Fe2Pd8Co (C2/m) by GGA-PBEsol => density of states within about 0.4 eV of the Fermi energy 1.012 states/eV per atom, spin polarisation near the Fermi level -51.65 %, highest spin moment of any atom 3.134 μ_B